Relaxed structures from a DFT study of an adatom of F on free-standing monolayer MoS2 (2H) under 4% biaxial tension

They can include metastable forms and reference structures, such as a clean host or a free molecule. Learned potentials proposed many of the starting structures, and made any amorphous part.

A slab (FMo36S72, charge -1), relaxed in r2SCAN+rVV10:
109
Lattice="19.7951 0 0 -9.8976 17.1431 0 0 0 19" pbc="T T F"
S 0 1.904 7.19
S 3.291 1.909 7.181
S 6.595 1.902 7.184
S 9.898 1.902 7.185
S 13.201 1.902 7.184
S 16.505 1.909 7.181
S -1.646 4.763 7.192
S 1.647 4.762 7.192
S 4.945 4.764 7.187
S 8.246 4.763 7.185
S 11.55 4.763 7.185
S 14.851 4.764 7.187
S -3.296 7.62 7.191
S 0 7.62 7.193
S 3.297 7.62 7.192
S 6.595 7.622 7.187
S 9.898 7.623 7.184
S 13.201 7.622 7.187
S -4.946 10.478 7.191
S -1.648 10.475 7.193
S 1.649 10.475 7.193
S 4.947 10.478 7.191
S 8.241 10.482 7.181
S 11.555 10.482 7.181
S -6.599 13.334 7.19
S -3.299 13.33 7.191
S 0 13.33 7.191
S 3.3 13.33 7.191
S 6.599 13.334 7.189
S 9.898 13.344 7.18
S -8.256 16.185 7.179
S -4.949 16.181 7.181
S -1.65 16.186 7.186
S 1.65 16.186 7.186
S 4.95 16.181 7.181
S 8.257 16.186 7.178
Mo -1.646 2.856 8.707
Mo 1.647 2.856 8.707
Mo 4.945 2.856 8.7
Mo 8.247 2.856 8.7
Mo 11.549 2.856 8.7
Mo 14.851 2.856 8.699
Mo -3.297 5.715 8.708
Mo 0 5.715 8.71
Mo 3.298 5.715 8.708
Mo 6.596 5.716 8.703
Mo 9.898 5.716 8.7
Mo 13.199 5.715 8.703
Mo -4.947 8.573 8.707
Mo -1.648 8.572 8.711
Mo 1.649 8.572 8.711
Mo 4.948 8.573 8.707
Mo 8.247 8.576 8.7
Mo 11.549 8.576 8.7
Mo -6.597 11.432 8.707
Mo -3.298 11.428 8.71
Mo 0 11.427 8.71
Mo 3.298 11.428 8.71
Mo 6.598 11.432 8.707
Mo 9.898 11.439 8.686
Mo -4.95 14.283 8.707
Mo -1.65 14.284 8.707
Mo 1.651 14.284 8.707
Mo 4.951 14.283 8.707
Mo 8.256 14.292 8.707
Mo 11.54 14.291 8.707
Mo -6.608 17.137 8.684
Mo -3.302 17.14 8.699
Mo 0 17.14 8.703
Mo 3.303 17.14 8.699
Mo 6.609 17.137 8.684
Mo 9.898 17.133 8.707
S 0 1.895 10.226
S 3.293 1.892 10.218
S 6.594 1.902 10.216
S 9.898 1.904 10.218
S 13.202 1.902 10.216
S 16.503 1.892 10.217
S -1.649 4.76 10.226
S 1.649 4.76 10.226
S 4.948 4.759 10.221
S 8.248 4.762 10.218
S 11.548 4.762 10.218
S 14.848 4.758 10.221
S -3.299 7.619 10.226
S 0 7.619 10.229
S 3.3 7.619 10.226
S 6.601 7.622 10.221
S 9.898 7.624 10.216
S 13.195 7.622 10.221
S -4.95 10.478 10.226
S -1.649 10.476 10.228
S 1.65 10.476 10.228
S 4.951 10.478 10.226
S 8.255 10.488 10.218
S 11.541 10.487 10.218
S -6.605 13.338 10.226
S -3.301 13.334 10.226
S 0 13.334 10.226
S 3.301 13.334 10.226
S 6.606 13.338 10.225
S 9.898 13.35 10.233
S -8.263 16.182 10.234
S -4.962 16.191 10.217
S -1.653 16.191 10.221
S 1.654 16.191 10.221
S 4.963 16.191 10.217
S 8.265 16.181 10.235
F 9.893 15.265 11.822

A slab (FMo36S72, charge -1, net moment 2 μB), relaxed in r2SCAN+rVV10:
109
Lattice="19.7951 0 0 -9.8976 17.1431 0 0 0 19" pbc="T T F"
S 0.023 1.946 7.315
S 3.315 1.913 7.325
S 6.606 1.907 7.32
S 9.894 1.907 7.32
S 13.184 1.913 7.325
S 16.477 1.945 7.315
S -1.647 4.776 7.324
S 1.659 4.781 7.319
S 4.955 4.765 7.32
S 8.25 4.762 7.319
S 11.545 4.765 7.32
S 14.841 4.78 7.319
S -3.296 7.625 7.319
S 0.001 7.626 7.319
S 3.299 7.62 7.319
S 6.599 7.614 7.32
S 9.901 7.613 7.319
S 13.201 7.62 7.318
S -4.941 10.473 7.319
S -1.647 10.476 7.318
S 1.646 10.474 7.319
S 4.938 10.46 7.319
S 8.25 10.46 7.325
S 11.561 10.46 7.319
S -6.584 13.326 7.324
S -3.292 13.33 7.319
S -0.003 13.33 7.319
S 3.289 13.326 7.324
S 6.576 13.295 7.315
S 9.925 13.295 7.315
S -8.2 16.188 7.315
S -4.927 16.188 7.319
S -1.647 16.189 7.319
S 1.632 16.188 7.32
S 4.905 16.189 7.315
S 8.251 16.191 7.418
Mo 3.334 0 8.836
Mo 6.61 0 8.835
Mo 9.891 0 8.835
Mo 13.166 0 8.837
Mo 0.115 0.065 8.833
Mo 16.387 0.065 8.833
Mo -1.647 2.875 8.836
Mo 1.668 2.886 8.836
Mo 4.961 2.863 8.835
Mo 8.25 2.859 8.835
Mo 11.539 2.863 8.835
Mo 14.832 2.885 8.836
Mo -3.3 5.727 8.835
Mo 0.005 5.727 8.836
Mo 3.306 5.722 8.835
Mo 6.603 5.713 8.835
Mo 9.898 5.713 8.835
Mo 13.194 5.722 8.835
Mo -4.945 8.572 8.835
Mo -1.647 8.576 8.835
Mo 1.65 8.573 8.835
Mo 4.946 8.563 8.835
Mo 8.25 8.56 8.835
Mo 11.554 8.563 8.835
Mo -6.586 11.419 8.835
Mo -3.293 11.426 8.835
Mo -0.002 11.426 8.835
Mo 3.292 11.419 8.836
Mo 6.584 11.4 8.836
Mo 9.916 11.4 8.836
Mo 8.25 14.156 8.833
Mo -8.23 14.277 8.836
Mo -4.934 14.282 8.836
Mo -1.647 14.283 8.835
Mo 1.639 14.282 8.836
Mo 4.936 14.277 8.836
S 8.251 16.19 10.066
S 3.318 1.914 10.347
S 13.182 1.914 10.347
S -1.648 4.776 10.347
S 6.6 7.613 10.35
S 9.901 7.613 10.35
S 8.25 10.457 10.347
S -6.584 13.326 10.347
S 3.289 13.327 10.348
S 0.024 1.946 10.353
S 6.606 1.907 10.35
S 9.894 1.907 10.35
S 16.476 1.946 10.353
S 1.66 4.783 10.352
S 4.956 4.766 10.35
S 8.25 4.762 10.35
S 11.545 4.766 10.35
S 14.84 4.782 10.352
S -3.296 7.626 10.351
S 0.001 7.626 10.351
S 3.3 7.62 10.352
S 13.201 7.62 10.351
S -4.94 10.473 10.351
S -1.647 10.476 10.351
S 1.645 10.474 10.351
S 4.937 10.459 10.352
S 11.563 10.459 10.352
S -3.291 13.329 10.351
S -0.003 13.329 10.351
S 6.576 13.293 10.353
S 9.924 13.294 10.353
S -8.199 16.189 10.353
S -4.925 16.187 10.352
S -1.647 16.188 10.352
S 1.63 16.187 10.352
S 4.905 16.19 10.353
F 8.25 16.191 11.685

A slab (FMo36S72, charge -1), relaxed in HSE06:
109
Lattice="19.6581 0 0 -9.829 17.0244 0 0 0 19" pbc="T T F"
S 0 1.89 7.193
S 3.268 1.895 7.185
S 6.549 1.89 7.189
S 9.829 1.889 7.191
S 13.109 1.89 7.189
S 16.39 1.895 7.185
S -1.635 4.729 7.195
S 1.636 4.729 7.195
S 4.911 4.73 7.191
S 8.189 4.73 7.191
S 11.469 4.73 7.191
S 14.747 4.73 7.191
S -3.274 7.567 7.196
S 0 7.567 7.197
S 3.275 7.568 7.196
S 6.55 7.569 7.192
S 9.829 7.57 7.189
S 13.108 7.569 7.192
S -4.912 10.406 7.195
S -1.637 10.403 7.197
S 1.638 10.403 7.197
S 4.913 10.406 7.196
S 8.184 10.41 7.186
S 11.475 10.409 7.186
S -6.553 13.242 7.194
S -3.276 13.238 7.195
S 0 13.239 7.196
S 3.277 13.238 7.196
S 6.554 13.242 7.194
S 9.829 13.253 7.184
S -8.201 16.072 7.182
S -4.915 16.069 7.185
S -1.639 16.075 7.192
S 1.639 16.075 7.192
S 4.916 16.069 7.186
S 8.2 16.073 7.183
Mo -1.635 2.836 8.702
Mo 1.635 2.836 8.702
Mo 4.91 2.835 8.696
Mo 8.189 2.836 8.698
Mo 11.469 2.836 8.698
Mo 14.748 2.835 8.696
Mo -3.274 5.675 8.703
Mo 0 5.676 8.705
Mo 3.275 5.675 8.703
Mo 6.551 5.676 8.7
Mo 9.829 5.677 8.698
Mo 13.107 5.676 8.7
Mo -4.913 8.513 8.703
Mo -1.637 8.512 8.706
Mo 1.638 8.512 8.706
Mo 4.914 8.514 8.704
Mo 8.19 8.517 8.697
Mo 11.468 8.517 8.696
Mo -3.275 11.349 8.705
Mo 0 11.349 8.707
Mo 3.275 11.349 8.706
Mo -6.552 11.353 8.702
Mo 6.552 11.353 8.703
Mo 9.829 11.362 8.682
Mo -4.916 14.184 8.702
Mo -1.639 14.185 8.703
Mo 1.639 14.185 8.704
Mo 4.917 14.185 8.703
Mo 8.199 14.192 8.704
Mo 11.459 14.192 8.704
Mo -6.564 17.018 8.68
Mo -3.28 17.022 8.696
Mo 0 17.022 8.7
Mo 3.28 17.022 8.696
Mo 6.564 17.018 8.681
Mo 9.829 17.014 8.703
S 0 1.883 10.213
S 3.269 1.878 10.204
S 6.547 1.889 10.205
S 9.829 1.891 10.207
S 13.11 1.889 10.205
S 16.389 1.878 10.205
S -1.637 4.726 10.213
S 1.638 4.726 10.213
S 4.913 4.725 10.209
S 8.19 4.729 10.207
S 11.468 4.729 10.207
S 14.745 4.725 10.209
S -3.277 7.566 10.213
S 0 7.566 10.216
S 3.277 7.566 10.213
S 6.555 7.569 10.209
S 9.829 7.572 10.205
S 13.103 7.569 10.209
S -4.916 10.405 10.213
S -1.638 10.404 10.216
S 1.638 10.404 10.216
S 4.917 10.406 10.214
S 8.199 10.416 10.205
S 11.46 10.416 10.205
S -6.559 13.245 10.213
S -3.279 13.242 10.213
S 0 13.242 10.214
S 3.279 13.242 10.214
S 6.559 13.245 10.213
S 9.829 13.259 10.221
S -8.206 16.07 10.222
S -4.929 16.079 10.204
S -1.642 16.079 10.209
S 1.642 16.079 10.209
S 4.929 16.079 10.205
S 8.207 16.07 10.222
F 9.831 15.144 11.818

A slab (FMo36S72, charge -2, net moment 1 μB), relaxed in r2SCAN+rVV10:
109
Lattice="19.7951 0 0 -9.8976 17.1431 0 0 0 19" pbc="T T F"
S 0.021 1.948 7.32
S 3.316 1.912 7.329
S 6.607 1.906 7.325
S 9.894 1.906 7.326
S 13.183 1.911 7.33
S 16.479 1.947 7.321
S -1.648 4.779 7.328
S 1.66 4.781 7.325
S 4.955 4.766 7.325
S 8.25 4.761 7.325
S 11.546 4.765 7.326
S 14.84 4.78 7.326
S -3.296 7.626 7.325
S 0.001 7.627 7.325
S 3.299 7.619 7.324
S 6.6 7.613 7.326
S 9.9 7.614 7.326
S 13.2 7.619 7.325
S -4.94 10.473 7.325
S -1.648 10.475 7.324
S 1.646 10.473 7.325
S 4.936 10.459 7.324
S 8.249 10.459 7.331
S 11.563 10.459 7.325
S -6.583 13.323 7.329
S -3.291 13.328 7.325
S -0.004 13.329 7.325
S 3.288 13.324 7.33
S 6.573 13.291 7.318
S 9.927 13.293 7.319
S -8.197 16.187 7.32
S -4.925 16.187 7.324
S -1.647 16.186 7.324
S 1.631 16.186 7.324
S 4.902 16.188 7.32
S 8.249 16.184 7.425
Mo 3.337 0 8.838
Mo 6.611 -0.001 8.838
Mo 9.89 -0.001 8.839
Mo 13.163 -0.001 8.839
Mo 0.115 0.064 8.832
Mo 16.383 0.063 8.834
Mo -1.648 2.88 8.837
Mo 1.67 2.884 8.838
Mo 4.962 2.863 8.838
Mo 8.25 2.859 8.838
Mo 11.539 2.862 8.838
Mo 14.831 2.882 8.839
Mo -3.299 5.728 8.839
Mo 0.004 5.728 8.838
Mo 3.307 5.722 8.838
Mo 6.603 5.713 8.838
Mo 9.898 5.713 8.838
Mo 13.194 5.721 8.839
Mo -4.944 8.572 8.839
Mo -1.648 8.576 8.839
Mo 1.649 8.572 8.839
Mo 4.946 8.563 8.839
Mo 8.25 8.56 8.839
Mo 11.553 8.563 8.839
Mo -6.585 11.418 8.839
Mo -3.293 11.425 8.839
Mo -0.002 11.425 8.839
Mo 3.29 11.418 8.839
Mo 6.582 11.397 8.839
Mo 9.916 11.399 8.839
Mo 8.248 14.146 8.834
Mo -8.229 14.276 8.838
Mo -4.933 14.281 8.838
Mo -1.647 14.282 8.839
Mo 1.638 14.282 8.839
Mo 4.936 14.277 8.838
S 8.252 16.19 10.056
S 0.023 1.946 10.349
S 3.318 1.913 10.347
S 13.182 1.911 10.348
S -1.648 4.777 10.349
S 8.249 10.457 10.348
S -6.584 13.324 10.348
S 3.289 13.325 10.347
S -8.199 16.189 10.35
S 6.607 1.906 10.35
S 9.894 1.906 10.351
S 16.479 1.945 10.351
S 1.66 4.781 10.351
S 4.955 4.766 10.351
S 8.25 4.761 10.352
S 11.545 4.765 10.351
S 14.84 4.781 10.352
S -3.296 7.626 10.353
S 0.001 7.626 10.352
S 3.299 7.619 10.353
S 6.6 7.613 10.351
S 9.9 7.613 10.352
S 13.2 7.619 10.353
S -4.94 10.473 10.353
S -1.648 10.475 10.353
S 1.645 10.473 10.353
S 4.935 10.458 10.354
S 11.564 10.459 10.353
S -3.291 13.328 10.352
S -0.004 13.329 10.352
S 6.574 13.292 10.355
S 9.926 13.294 10.354
S -4.925 16.187 10.352
S -1.648 16.186 10.353
S 1.63 16.186 10.354
S 4.903 16.189 10.352
F 8.253 16.191 11.682

A slab (FMo36S72, charge -2, net moment 3 μB), relaxed in r2SCAN+rVV10:
109
Lattice="19.7951 0 0 -9.8976 17.1431 0 0 0 19" pbc="T T F"
S 16.492 1.936 7.347
S 0.035 2.001 7.321
S 1.66 4.805 7.349
S 3.293 7.625 7.35
S 4.918 10.448 7.349
S 6.534 13.258 7.321
S 4.92 16.18 7.346
S 3.312 1.92 7.36
S 6.605 1.908 7.354
S 9.899 1.906 7.355
S 13.196 1.907 7.36
S -1.651 4.786 7.357
S 4.955 4.769 7.351
S 8.251 4.762 7.354
S 11.549 4.763 7.355
S 14.844 4.776 7.354
S -3.302 7.629 7.354
S -0.006 7.636 7.351
S 6.597 7.613 7.351
S 9.899 7.615 7.355
S 13.198 7.621 7.354
S -4.944 10.475 7.352
S -1.656 10.482 7.352
S 1.634 10.476 7.351
S 8.243 10.46 7.36
S 11.556 10.465 7.353
S -6.575 13.322 7.355
S -3.294 13.333 7.352
S -0.008 13.333 7.353
S 3.279 13.326 7.357
S 9.93 13.3 7.352
S -8.201 16.182 7.352
S -4.932 16.191 7.352
S -1.649 16.192 7.354
S 1.638 16.189 7.353
S 8.294 16.167 7.489
Mo 3.329 0.002 8.869
Mo 6.605 0.001 8.868
Mo 9.894 0 8.868
Mo 16.406 0.053 8.859
Mo 0.15 0.158 8.866
Mo -1.638 2.884 8.867
Mo 1.668 2.917 8.866
Mo 4.959 2.87 8.867
Mo 8.252 2.86 8.867
Mo 11.547 2.859 8.868
Mo 14.846 2.878 8.868
Mo -3.301 5.73 8.868
Mo 0.001 5.742 8.867
Mo 3.308 5.731 8.866
Mo 6.6 5.715 8.867
Mo 9.899 5.713 8.868
Mo 13.197 5.72 8.869
Mo -4.949 8.576 8.869
Mo -1.653 8.583 8.868
Mo 1.642 8.578 8.867
Mo 4.94 8.559 8.866
Mo 8.244 8.559 8.867
Mo 11.551 8.568 8.869
Mo -6.588 11.419 8.869
Mo -3.301 11.431 8.868
Mo -0.01 11.429 8.868
Mo 3.278 11.417 8.867
Mo 6.558 11.386 8.866
Mo 9.912 11.405 8.869
Mo 8.187 14.081 8.866
Mo -8.21 14.266 8.87
Mo -4.934 14.284 8.869
Mo -1.652 14.287 8.868
Mo 1.636 14.283 8.868
Mo 4.933 14.265 8.866
Mo 3.283 17.136 8.868
S 8.308 16.158 10.046
S 3.313 1.923 10.375
S 6.604 1.909 10.381
S 9.899 1.906 10.381
S 13.195 1.908 10.377
S 16.494 1.93 10.383
S 0.038 2 10.407
S -1.65 4.785 10.378
S 1.661 4.806 10.384
S 4.954 4.77 10.382
S 8.25 4.763 10.381
S 11.548 4.763 10.381
S 14.845 4.776 10.384
S -3.301 7.629 10.383
S -0.005 7.635 10.384
S 3.293 7.624 10.383
S 6.596 7.613 10.382
S 9.898 7.615 10.381
S 13.198 7.62 10.383
S 4.918 10.448 10.384
S -4.944 10.475 10.386
S -1.656 10.482 10.384
S 1.635 10.476 10.384
S 8.241 10.459 10.375
S 11.557 10.464 10.386
S -6.575 13.322 10.385
S -3.294 13.333 10.385
S -0.008 13.333 10.383
S 3.281 13.326 10.378
S 6.536 13.256 10.407
S 9.928 13.3 10.384
S -8.201 16.184 10.385
S -4.931 16.191 10.385
S -1.649 16.192 10.383
S 1.638 16.188 10.383
S 4.926 16.182 10.383
F 8.285 16.172 11.679

A slab (FMo36S72, charge -2, net moment 1 μB), relaxed in r2SCAN+rVV10:
109
Lattice="19.7951 0 0 -9.8976 17.1431 0 0 0 19" pbc="T T F"
S -0.009 1.9 7.142
S 3.297 1.898 7.148
S 16.505 1.9 7.147
S 1.642 4.765 7.15
S 8.248 16.202 7.145
S 6.599 1.902 7.158
S 9.9 1.902 7.161
S 13.198 1.898 7.153
S -1.65 4.76 7.157
S 4.948 4.762 7.156
S 8.248 4.761 7.163
S 11.55 4.76 7.161
S 14.853 4.764 7.154
S -3.298 7.618 7.162
S -0.002 7.621 7.161
S 3.296 7.622 7.16
S 6.597 7.62 7.163
S 9.899 7.62 7.164
S 13.198 7.62 7.161
S -4.947 10.477 7.163
S -1.65 10.478 7.164
S 1.648 10.477 7.164
S 4.947 10.478 7.162
S 8.247 10.479 7.16
S 11.549 10.476 7.16
S -6.598 13.335 7.16
S -3.298 13.332 7.163
S 0.001 13.334 7.165
S 3.297 13.335 7.162
S 6.593 13.337 7.152
S 9.902 13.338 7.152
S -8.251 16.191 7.154
S -4.949 16.189 7.158
S -1.65 16.189 7.163
S 1.651 16.188 7.162
S 4.952 16.192 7.159
Mo 1.636 2.849 8.649
Mo 6.596 -0.001 8.674
Mo 13.201 -0.001 8.674
Mo 16.509 0.007 8.672
Mo 19.786 0.008 8.67
Mo 14.858 2.849 8.656
Mo 18.148 2.846 8.672
Mo 4.945 2.855 8.667
Mo 8.249 2.855 8.676
Mo 11.553 2.853 8.673
Mo -3.296 5.71 8.674
Mo -0.003 5.712 8.672
Mo 3.296 5.711 8.668
Mo 6.596 5.713 8.675
Mo 9.899 5.713 8.677
Mo 13.202 5.713 8.673
Mo -4.948 8.57 8.677
Mo -1.649 8.571 8.678
Mo 1.647 8.571 8.677
Mo 4.947 8.573 8.677
Mo 8.247 8.574 8.677
Mo 11.549 8.572 8.678
Mo -6.599 11.43 8.676
Mo -3.299 11.429 8.679
Mo -0.001 11.429 8.679
Mo 3.298 11.43 8.678
Mo 6.598 11.435 8.672
Mo 9.899 11.434 8.671
Mo -8.25 14.291 8.671
Mo -4.949 14.286 8.675
Mo -1.65 14.285 8.678
Mo 1.651 14.286 8.678
Mo 4.951 14.289 8.673
Mo 8.246 14.3 8.654
Mo -6.603 17.141 8.669
Mo 0.001 17.141 8.677
S -0.016 1.895 10.199
S 3.283 1.904 10.179
S 6.592 1.904 10.187
S 9.903 1.904 10.19
S 13.212 1.904 10.185
S 16.515 1.895 10.198
S 1.642 4.747 10.18
S 14.855 4.75 10.185
S -1.649 4.751 10.188
S 4.943 4.757 10.184
S 8.247 4.76 10.19
S 11.554 4.758 10.187
S -3.298 7.614 10.191
S -0.001 7.615 10.191
S 3.295 7.614 10.189
S 6.597 7.618 10.191
S 9.899 7.62 10.191
S 13.198 7.616 10.191
S -4.949 10.477 10.192
S -1.651 10.476 10.194
S 1.649 10.475 10.193
S 4.951 10.481 10.191
S 8.248 10.484 10.187
S 11.545 10.48 10.19
S -6.602 13.338 10.188
S -3.3 13.334 10.193
S 0.001 13.335 10.194
S 3.302 13.337 10.192
S 6.606 13.346 10.184
S 9.891 13.348 10.182
S -8.257 16.197 10.185
S -4.953 16.192 10.188
S -1.652 16.192 10.191
S 1.654 16.191 10.191
S 4.96 16.196 10.187
S 8.25 16.212 10.196
F 18.177 0.967 11.858

A slab (FMo36S72, net moment 1 μB), relaxed in HSE06:
109
Lattice="19.6581 0 0 -9.829 17.0244 0 0 0 19" pbc="T T F"
S 0 1.898 7.216
S 3.27 1.898 7.21
S 6.551 1.89 7.213
S 9.829 1.89 7.214
S 13.108 1.89 7.213
S 16.389 1.898 7.21
S -1.636 4.735 7.218
S 1.636 4.734 7.218
S 4.912 4.732 7.215
S 8.19 4.73 7.214
S 11.469 4.73 7.214
S 14.747 4.732 7.215
S -3.273 7.568 7.219
S 0 7.569 7.22
S 3.273 7.568 7.219
S 6.549 7.568 7.215
S 9.829 7.569 7.213
S 13.11 7.568 7.216
S -4.908 10.403 7.219
S -1.635 10.402 7.22
S 1.635 10.402 7.22
S 4.909 10.403 7.218
S 8.182 10.407 7.21
S 11.476 10.407 7.21
S -6.547 13.238 7.217
S -3.272 13.236 7.219
S 0 13.238 7.219
S 3.273 13.236 7.218
S 6.548 13.238 7.216
S 9.829 13.248 7.202
S -8.197 16.075 7.202
S -4.913 16.069 7.21
S -1.637 16.074 7.216
S 1.637 16.075 7.216
S 4.913 16.069 7.21
S 8.197 16.075 7.201
Mo -1.633 2.841 8.723
Mo 1.634 2.841 8.723
Mo 4.911 2.837 8.718
Mo 8.19 2.836 8.721
Mo 11.469 2.836 8.721
Mo 14.748 2.837 8.718
Mo -3.274 5.677 8.726
Mo 0 5.679 8.727
Mo 3.275 5.677 8.726
Mo 6.551 5.676 8.722
Mo 9.829 5.676 8.721
Mo 13.108 5.676 8.723
Mo -4.912 8.512 8.726
Mo -1.636 8.513 8.729
Mo 1.637 8.513 8.729
Mo 4.912 8.512 8.726
Mo 8.19 8.516 8.718
Mo 11.469 8.516 8.719
Mo -3.273 11.348 8.728
Mo 0 11.348 8.729
Mo 3.273 11.347 8.728
Mo -6.547 11.352 8.724
Mo 6.548 11.352 8.723
Mo 9.829 11.36 8.703
Mo -4.913 14.181 8.724
Mo -1.637 14.185 8.726
Mo 1.637 14.185 8.726
Mo 4.914 14.181 8.723
Mo 8.199 14.192 8.718
Mo 11.46 14.192 8.718
Mo -6.562 17.019 8.703
Mo -3.279 17.021 8.719
Mo 0 17.022 8.723
Mo 3.279 17.021 8.718
Mo 6.562 17.019 8.702
Mo 9.829 17.015 8.717
S 0 1.887 10.228
S 3.269 1.881 10.222
S 6.549 1.889 10.226
S 9.829 1.891 10.229
S 13.11 1.889 10.226
S 16.39 1.881 10.222
S -1.637 4.73 10.234
S 1.638 4.73 10.234
S 4.913 4.727 10.23
S 8.191 4.729 10.229
S 11.468 4.729 10.229
S 14.745 4.727 10.23
S -3.276 7.566 10.236
S 0 7.568 10.238
S 3.276 7.566 10.236
S 6.554 7.569 10.23
S 9.829 7.571 10.226
S 13.104 7.569 10.23
S -4.913 10.404 10.234
S -1.636 10.403 10.239
S 1.637 10.403 10.239
S 4.913 10.404 10.234
S 8.196 10.415 10.222
S 11.462 10.415 10.223
S -6.556 13.243 10.229
S -3.275 13.24 10.235
S 0 13.241 10.236
S 3.276 13.24 10.234
S 6.557 13.243 10.228
S 9.829 13.266 10.229
S -8.211 16.067 10.229
S -4.927 16.077 10.223
S -1.641 16.079 10.231
S 1.641 16.079 10.231
S 4.927 16.077 10.222
S 8.212 16.066 10.229
F 9.826 15.131 11.799

A slab (FMo36S72, charge -1, net moment 2 μB), relaxed in HSE06:
109
Lattice="19.6581 0 0 -9.829 17.0244 0 0 0 19" pbc="T T F"
S 0.024 1.941 7.335
S 3.292 1.901 7.343
S 6.559 1.893 7.336
S 9.823 1.893 7.336
S 13.089 1.901 7.343
S 16.358 1.94 7.335
S -1.638 4.749 7.341
S 4.918 4.734 7.336
S 8.191 4.729 7.335
S 11.463 4.734 7.336
S 1.646 4.754 7.335
S 14.735 4.753 7.335
S -3.275 7.576 7.335
S -0.002 7.576 7.334
S 3.272 7.569 7.334
S 6.55 7.561 7.336
S 9.831 7.561 7.336
S 13.109 7.568 7.334
S -4.906 10.401 7.334
S -1.638 10.404 7.333
S 1.629 10.401 7.334
S 4.897 10.384 7.335
S 8.19 10.385 7.343
S 11.483 10.385 7.335
S -6.536 13.232 7.341
S -3.269 13.235 7.334
S -0.008 13.235 7.334
S 3.259 13.232 7.341
S 6.522 13.196 7.334
S 9.859 13.197 7.335
S -8.137 16.075 7.335
S -4.89 16.074 7.335
S -1.638 16.075 7.334
S 1.613 16.073 7.335
S 4.86 16.075 7.334
S 8.192 16.079 7.465
Mo 3.318 -0.001 8.845
Mo 13.063 -0.001 8.845
Mo 0.131 0.077 8.848
Mo 16.253 0.073 8.847
Mo 4.926 2.844 8.843
Mo 8.191 2.84 8.843
Mo 11.455 2.844 8.843
Mo -1.638 2.865 8.846
Mo 1.658 2.875 8.845
Mo 14.724 2.873 8.845
Mo -3.28 5.694 8.844
Mo 0.003 5.694 8.844
Mo 3.281 5.687 8.843
Mo 6.555 5.674 8.843
Mo 9.827 5.674 8.843
Mo 13.101 5.686 8.843
Mo -4.912 8.514 8.843
Mo -1.638 8.519 8.843
Mo 1.634 8.514 8.843
Mo 4.906 8.503 8.843
Mo 8.191 8.499 8.843
Mo 11.474 8.503 8.843
Mo -6.538 11.338 8.844
Mo -3.271 11.346 8.843
Mo -0.006 11.346 8.843
Mo 3.261 11.338 8.844
Mo 6.53 11.314 8.845
Mo 9.85 11.315 8.845
Mo 8.189 14.037 8.847
Mo -8.168 14.174 8.846
Mo -4.897 14.18 8.844
Mo -1.639 14.183 8.843
Mo 1.62 14.18 8.844
Mo 4.891 14.173 8.845
Mo -3.264 17.023 8.843
Mo -0.012 17.023 8.843
S 8.192 16.078 10.064
S 3.295 1.903 10.346
S 6.559 1.893 10.35
S 9.822 1.893 10.35
S 13.086 1.902 10.346
S 4.919 4.734 10.35
S 11.462 4.734 10.35
S -1.638 4.75 10.349
S 6.55 7.56 10.35
S 9.831 7.56 10.35
S 8.19 10.382 10.346
S -6.535 13.231 10.348
S 3.258 13.231 10.348
S 0.027 1.947 10.356
S 16.356 1.944 10.355
S 8.191 4.729 10.35
S 1.647 4.756 10.353
S 14.734 4.755 10.353
S -3.275 7.577 10.353
S -0.002 7.577 10.353
S 3.273 7.569 10.353
S 13.108 7.568 10.353
S -4.905 10.4 10.353
S -1.638 10.404 10.353
S 1.628 10.4 10.353
S 4.895 10.383 10.353
S 11.485 10.383 10.353
S -3.269 13.235 10.353
S -0.008 13.235 10.353
S 6.519 13.191 10.356
S 9.861 13.192 10.355
S -8.131 16.075 10.356
S -4.887 16.073 10.353
S -1.638 16.075 10.353
S 1.61 16.073 10.353
S 4.855 16.075 10.355
F 8.192 16.078 11.667
